Simulation summary

PbCu₇W₈O₃₂ in C2 / r2SCAN+U (remark: the magnetic order is undecided) / largest local moment: 0.77 μ_B / saturation magnetisation μ_0M_s: 0.02 T / magnetic energy difference ΔE = E_other − E_FM (lowest-energy other order): -3 meV per magnetic atom
Ni13Ir8Si2B6 in Fm-3m / r2SCAN / largest local moment: 1.07 μ_B / saturation magnetisation μ_0M_s: 0.17 T / abs(P(E_F)): 25 %